Calculated properties

Crystal & Symmetry & Method & Remark & TaNbAs$_{4}$–TaNbP$_{4}$ mixing energy (Cm endmembers as reference) [meV per atom] \\
\hline
triclinic ordered Ta$_{0.5}$Nb$_{0.5}$AsP & P1 & r²SCAN+rVV10+SOC & doubtful: it includes the strain energy of another functional's geometry & 19.58 \\